DFT results

With HSE06, we obtain for monoclinic RbH2Cl3 (C2/c) a computed min. direct gap of 6.79 eV and a computed electronic band gap Eg with SOC included of 6.78 eV.
With r2SCAN, we obtain for Rb2TmTe3O12 (R-3m) a closest Te–O contact distance of 1.86 Å, a closest Tm–O contact distance of 2.19 Å and a closest Rb–O contact distance of 3.17 Å.
With GW (G₀W₀@r2SCAN), we obtain for monoclinic ScSbSe3 (P21/m) a computed min. direct gap of 1.79 eV, a renormalisation factor Z at the valence-band maximum of 0.77, a Z factor at the conduction band edge of 0.75, a computed electronic band gap Eg with SOC included of 1.41 eV and a computed direct band gap with SOC of 1.77 eV.
With r2SCAN+rVV10, we obtain for rhombohedral FrYbTe2 (R-3m) an average Bader charge of Fr of 0.75 e, an average Bader charge of Yb of 1.65 e and an average Bader charge of Te of -1.20 e.